Simulation summary

Co (Fm-3m), free-standing 1.27 nm diameter [110] nanowire, 30 atoms per repeat by PBEsol => mean bond-length relaxation (d<sub>relaxed</sub> − d<sub>ideal</sub>)/d<sub>ideal</sub> from the ideal cut -1.0 %, greatest width of the nanowire between atomic centres 12.0 Å
orthorhombic palladium monosilicide (PdSi) (Pnma), freestanding NW (wire axis ∥ [001], D = 0.86 nm), modeled as a periodic Pd<sub>12</sub>Si<sub>12</sub> cell of 24 atoms by r²SCAN (remark: partly reconstructed from the ideal cut) => mean bond-length relaxation (d<sub>relaxed</sub> − d<sub>ideal</sub>)/d<sub>ideal</sub> from the ideal cut 0.1 %, greatest width of the nanowire between atomic centres 8.0 Å
cubic nickel (Ni) (Fm-3m), freestanding NW (wire axis ∥ [100], D = 0.48 nm), 6 atoms/cell by PBEsol => mean bond-length relaxation (d<sub>relaxed</sub> − d<sub>ideal</sub>)/d<sub>ideal</sub> from the ideal cut -4.0 %, greatest width of the nanowire between atomic centres 3.5 Å
ScAl (Pm-3m), free-standing 0.78 nm diameter [110] nanowire, 12 atoms per repeat, as Al6Sc6 by r²SCAN (remark: magnetic here, unlike the bulk, perhaps spuriously) => mean bond-length relaxation (d<sub>relaxed</sub> − d<sub>ideal</sub>)/d<sub>ideal</sub> from the ideal cut -1.3 %, greatest width of the nanowire between atomic centres 6.5 Å
NbP (I41md), free-standing 1.58 nm diameter [110] nanowire, 58 atoms per repeat, as Nb29P29 by r²SCAN (remark: partly reconstructed from the ideal cut; magnetic here, unlike the bulk, perhaps spuriously) => mean bond-length relaxation (d<sub>relaxed</sub> − d<sub>ideal</sub>)/d<sub>ideal</sub> from the ideal cut -0.3 %, greatest width of the nanowire between atomic centres 15.0 Å
cubic rhodium silicide (RhSi) (P2<sub>1</sub>3), freestanding NW (wire axis ∥ [110], D = 0.44 nm), modeled as a periodic Rh<sub>4</sub>Si<sub>4</sub> cell of 8 atoms by r²SCAN (remark: partly reconstructed from the ideal cut; magnetic here, unlike the bulk, perhaps spuriously) => mean bond-length relaxation (d<sub>relaxed</sub> − d<sub>ideal</sub>)/d<sub>ideal</sub> from the ideal cut 0.7 %
Pt2Al3 (P-3m1), free-standing 0.49 nm diameter [2-1-10] nanowire, 5 atoms per repeat, as Al3Pt2 by r²SCAN (remark: partly reconstructed from the ideal cut) => mean bond-length relaxation (d<sub>relaxed</sub> − d<sub>ideal</sub>)/d<sub>ideal</sub> from the ideal cut -0.8 %, greatest width of the nanowire between atomic centres 3.4 Å